DFT results

## rhombohedral Cl6MnNa2Pb (R3)
DFT (r2SCAN) results
maximum site-projected spin moment: 4.569 Bohr magnetons